crystal	symmetry	system	method	remark	result
Ni(CH2CHCH2)Cp adsorbed on Ni-terminated δ-Ni2Si(100) (axes b < a < c) precovered with 22.9 Ni per nm²	-	1.05 nm² cell	RPBE//rev-vdW-DF2	the same calculation in rev-vdW-DF2 missed its lab check on clean surfaces	formation energy relative to gaseous Ni(CH2CHCH2)Cp -1.65 eV; coverage-induced change in adsorption energy from the clean surface (positive if weaker) -0.36 eV
amorphous HfF4 (a-HfF4)	-	reaction Hf* + 4 F* + 4 HNMe2(g) → Hf vacancy + Hf(NMe2)4(g) + 4 HF(g) at a top Hf atom (originally bonded to 6 F), 1.39 nm² cell	HSE06-D3(BJ)//r2SCAN+rVV10	r2SCAN+rVV10 missed its lab check on which materials etch; one site of one small amorphous model	overall reaction energy per atom removed 7.23 eV
Fe_i in amorphous HfO2	-	charge +2, mean over cells	DD-PBE0 on r2SCAN geometries	not checked against measurements; a learned potential made the glass; a lower path may be missing	migration barrier over 10 Å from the lowest-energy site 2.83 eV
ZrB2	P6/mmm	Mg migration by the vacancy mechanism, on Zr's site, paired with a vacancy of Zr	optB86b-vdW on r2SCAN geometries	not checked against measurements; may not be converged with the cell's size	vacancy–solute binding energy, positive for attraction -0.28 eV
isolated Ni adatom on monolayer WSe2 under 3% biaxial tensile strain	-	-	r2SCAN+rVV10	this method missed its lab check on barriers; the adatom is metastable, as it's lower once it enters or rearranges the surface	lowest hopping diffusion barrier 0.994 eV
interstitial H in amorphous In-W-O with an In/W atomic ratio of 5/1	-	charge -1, as a hydroxyl whose O is bonded to In at 2.12 Å, In at 2.25 Å, In at 2.34 Å, with the next O 1.79 Å from H	r²SCAN	a learned potential made the glass; this method's wavenumbers just missed their lab check	harmonic O-H stretching frequency 3390 1/cm; O–H bond distance 0.982 angstrom; q_Bader(H) 0.62 e
splitting of Co(CH2CHCH2)(CO)2* into Co(CO)2* + CH2CHCH2* on the mixed cobalt/silicon-terminated CoSi2(110) surface	-	-	harmonic transition-state theory on RPBE//rev-vdW-DF2	the barrier may be too low, as DFT didn't follow the whole path	log10 k_fwd (s⁻¹) at 200 °C 7.5; log10 k_fwd (s⁻¹) at 300 °C 8.6; log10 k_fwd (s⁻¹) at 400 °C 9.4; log10(k_rev/s⁻¹) at 300 °C, per site at unit coverages 4.9
Ga2O3	No. 12	cleavage along the (101) plane, β-gallia-type structure, axes b < c < a, β = 104°, a corrugated cut whose sides interlock by 1.27 Å, with Ga outermost on both sides	r²SCAN	not checked against measurements; this cut was chosen for its relaxed work, and a flat one may break fewer bonds	unrelaxed work of separation (both surfaces combined) 5.74 J m⁻²; peak tensile stress in unrelaxed cleavage 44.8 GPa; crack opening at the maximum of the traction–separation curve 0.45 angstrom; unrelaxed cleavage energy per broken bond 2.69 eV
the reaction CH3CH2CH3* → CH3CHCH3* + H* on Al/Cu-terminated η2-CuAl(001) (axes b < c < a)	-	-	rev-vdW-DF2	not checked against measurements	energy change of the surface reaction, each species adsorbed on its own -0.03 eV
zincite (ZnO)	-	N–vacancy defect pair (NO–VO), charge +1, Cs symmetry, local vibrational mode: the highest of 3 found about its light atoms	r²SCAN	-	proportion of the vibrational mode's kinetic energy localised on the nitrogen of the defect 0.88; mode KE fraction on one Zn (1.87 Å from defect N) 0.05; mode KE fraction on one Zn (1.90 Å from defect N) 0.03; angle between the c axis and the displacement of the defect N atom 43 degrees
alpha-GaN	-	S–H defect pair (S_N–H_i), net spin 1 μB at charge +1 and 0 μB at charge 0, in a metastable form at charge +1	r²SCAN	one charge is never the lowest (negative U); the pair isn't bound at some charges; from an extrapolated curve; such barriers missed their lab check, and real ones can be far lower	classical barrier to hole trapping by the defect in charge state 0, from configuration-coordinate curves 0.01 eV
gaseous Hf(NH2)(NMe2)3	-	name: amidotris(dimethylamido)hafnium	G0W0@ωB97X-D3(BJ)//ωB97X-D3(BJ)	not checked against measurements	binding energy of occupied level 13 counted down from the HOMO, degenerate levels counted once 15.4 eV; binding energy of occupied level 14 counted down from the HOMO, degenerate levels counted once 15.8 eV; binding energy of occupied level 15 counted down from the HOMO, degenerate levels counted once 19.6 eV; binding energy of occupied level 16 counted down from the HOMO, degenerate levels counted once 22.6 eV; binding energy of occupied level 17 counted down from the HOMO, degenerate levels counted once 25.0 eV; binding energy of occupied level 18 counted down from the HOMO, degenerate levels counted once 26.8 eV